{"compound": "fcc Cu(111) junction with an Si areal density of 7.5 × 10¹⁸ m⁻² between the two Cu leads", "system": "listed from the bottom up, close-packed rows parallel, the two leads twinned", "method": "DFT (r2SCAN)", "remark": "an idealized interface; a lower structure may exist", "mean Bader charge of the interlayer's Si atoms [e]": 0.08, "nearest-neighbor Si-Cu distance (shortest) [Å]": 2.47}
{"compound": "bcc W(110)/Si (12.3 atoms/nm²)/bcc W(110) interface", "system": "layers listed bottom to top, close-packed directions aligned", "method": "DFT (r2SCAN)", "remark": "an idealized interface", "mean Bader charge of the interlayer's Si atoms [e]": -0.33, "nearest-neighbor Si-W distance (shortest) [Å]": 2.52}
{"compound": "fcc Rh(111) junction with an Si areal density of 7.1 × 10¹⁸ m⁻² between the two Rh leads", "system": "bottom-to-top order, close-packed directions parallel, both leads aligned", "method": "DFT (r2SCAN)", "remark": "an idealized interface", "mean Bader charge of the interlayer's Si atoms [e]": 0.85, "nearest-neighbor Si-Rh distance (shortest) [Å]": 2.44}